Relaxed structures from a DFT study of Li on Si's site in SiC (P63mc)

They can include metastable forms and reference structures, such as a clean host or a free molecule. Learned potentials proposed many of the starting structures, and made any amorphous part.

A periodic cell (C48LiSi47, charge +1, net moment 4 μB), relaxed in HSE06:
96
Lattice="0 0 10.0772 9.2335 5.3309 0 0 10.6619 0" pbc="T T T"
Si 1.536 2.707 0.015
Si 3.078 5.331 0.003
Si 6.124 5.309 0.015
Si 1.575 7.979 0.014
Si 4.622 7.995 0.001
Si 7.697 8.037 0.014
Si 3.111 10.64 0.015
Si 6.155 10.664 0.003
Si 7.659 13.312 0.014
C 1.538 2.673 1.892
C 4.612 2.662 1.883
C 0 5.337 1.882
C 3.078 5.33 1.886
C 6.147 5.327 1.892
C 1.544 7.993 1.891
C 4.621 7.994 1.886
C 7.693 8.006 1.892
C 3.083 10.659 1.892
C 6.156 10.663 1.886
C 7.688 13.324 1.892
C 9.231 5.332 2.116
Si 3.076 1.777 2.521
Si 4.607 4.435 2.523
Si 7.661 4.425 2.536
Si 1.537 4.452 2.522
Si 3.084 7.103 2.519
Si 6.155 7.107 2.521
Si 9.231 7.144 2.534
Si 1.567 9.756 2.532
Si 4.624 9.769 2.52
Si 7.695 9.785 2.522
Si 6.145 12.435 2.522
Si 9.231 12.439 2.52
C 3.075 1.778 4.41
C 1.537 4.449 4.41
C 4.612 4.438 4.41
C 7.688 4.439 4.436
C 3.083 7.106 4.408
C 6.157 7.106 4.41
C 9.232 7.116 4.434
C 1.543 9.771 4.433
C 4.62 9.77 4.409
C 7.695 9.78 4.41
C 6.149 12.437 4.41
C 9.231 12.44 4.41
Si 0 0.001 5.04
Si 1.545 2.677 5.032
Si 4.614 2.664 5.036
Si 0 5.335 5.036
Si 3.079 5.331 5.034
Si 6.143 5.331 5.033
Si 1.543 7.986 5.028
Si 4.621 7.995 5.034
Si 7.688 8.007 5.032
Si 3.089 10.664 5.029
Si 6.156 10.662 5.035
Si 7.688 13.316 5.033
C 1.539 2.675 6.913
C 0.002 5.334 6.924
C 3.078 5.332 6.921
C 6.144 5.325 6.914
C 1.549 7.991 6.908
C 4.617 7.997 6.923
C 7.694 8.009 6.914
C 3.088 10.657 6.91
C 6.155 10.662 6.922
C 4.615 13.325 6.925
C 7.687 13.323 6.914
C 0 0.001 6.966
Si 0.001 3.558 7.548
Si 3.08 3.557 7.549
Si 6.154 3.552 7.548
Si 7.67 6.235 7.523
Si 0.004 8.857 7.525
Si 3.08 8.886 7.547
Si 7.695 11.548 7.548
Si 1.565 11.563 7.525
Si 1.543 6.219 7.551
Si 4.614 6.222 7.55
Si 6.154 8.889 7.551
Si 4.62 11.55 7.552
C 1.742 1.006 9.378
C 0 3.561 9.447
C 3.087 3.563 9.447
C 6.15 3.552 9.447
C 1.546 6.209 9.448
C 4.607 6.225 9.447
C 7.492 6.337 9.376
C 0.001 8.653 9.378
C 3.085 8.882 9.445
C 6.149 8.896 9.448
C 7.694 11.541 9.446
C 4.629 11.554 9.449
Li 9.231 5.329 10.034
Si 4.611 2.663 10.076
Si 0.001 5.337 10.075

A periodic cell (C48LiSi47, charge +1, net moment 4 μB), relaxed in DD-RSH-CAM with forces of up to 0.11 eV/Å left:
96
Lattice="0 0 10.0772 9.2335 5.3309 0 0 10.6619 0" pbc="T T T"
Si 1.537 2.706 0.016
Si 4.613 2.663 0.001
Si 3.079 5.33 0.004
Si 6.124 5.308 0.014
Si 1.576 7.978 0.014
Si 7.697 8.037 0.014
Si 3.112 10.641 0.016
Si 6.156 10.663 0.003
Si 7.66 13.311 0.015
C 1.539 2.674 1.893
C 4.613 2.663 1.885
C 3.076 5.331 1.886
C 6.149 5.327 1.892
C 1.545 7.994 1.892
C 4.62 7.993 1.883
C 7.694 8.002 1.891
C 3.086 10.659 1.893
C 6.156 10.661 1.886
C 9.232 10.667 1.883
C 7.689 13.324 1.893
C 0.001 0.001 2.115
Si -0.001 1.813 2.534
Si 3.076 1.777 2.522
Si 4.606 4.437 2.52
Si 7.664 4.425 2.535
Si 1.536 4.453 2.523
Si 3.085 7.103 2.522
Si 6.154 7.107 2.52
Si 1.57 9.756 2.534
Si 4.625 9.766 2.523
Si 7.694 9.782 2.522
Si 6.146 12.433 2.521
Si 9.232 12.438 2.521
C 3.074 1.776 4.411
C 1.537 4.448 4.411
C 4.612 4.438 4.409
C 7.689 4.439 4.434
C 0.001 7.109 4.411
C 3.083 7.105 4.41
C 6.156 7.108 4.41
C 9.232 7.115 4.436
C 1.545 9.77 4.435
C 4.621 9.77 4.411
C 7.694 9.779 4.41
C 6.149 12.438 4.409
Si 0.001 0 5.039
Si 1.545 2.676 5.033
Si 4.613 2.663 5.035
Si -0.001 5.334 5.036
Si 3.078 5.33 5.034
Si 6.144 5.332 5.029
Si 1.545 7.986 5.032
Si 4.62 7.995 5.036
Si 7.688 8.007 5.033
Si 3.09 10.662 5.033
Si 6.156 10.663 5.035
Si 7.69 13.317 5.03
C 1.54 2.679 6.915
C 4.617 2.666 6.923
C -0.001 5.333 6.925
C 3.08 5.332 6.922
C 6.146 5.325 6.909
C 1.548 7.992 6.914
C 4.619 7.994 6.925
C 7.695 8.005 6.914
C 3.09 10.657 6.915
C 6.157 10.663 6.922
C 7.684 13.322 6.911
C 0 0 6.966
Si 1.565 0.904 7.522
Si 0 3.558 7.548
Si 1.543 6.217 7.549
Si 7.67 6.231 7.526
Si 3.082 8.883 7.548
Si 6.156 8.889 7.549
Si 9.232 14.187 7.525
Si 3.083 3.558 7.551
Si 6.155 3.553 7.551
Si 4.617 6.218 7.551
Si 7.694 11.55 7.551
Si 4.622 11.552 7.552
C 1.743 1.007 9.377
C 0.001 3.56 9.448
C 3.088 3.563 9.448
C 1.547 6.208 9.447
C 4.607 6.224 9.447
C 7.494 6.336 9.379
C 0.002 8.653 9.379
C 3.084 8.883 9.448
C 6.149 8.896 9.447
C 7.695 11.539 9.448
C 4.63 11.554 9.449
C 6.152 14.212 9.448
Li 9.232 5.329 10.032
Si 0.002 5.337 10.076
Si 4.621 7.995 10.075
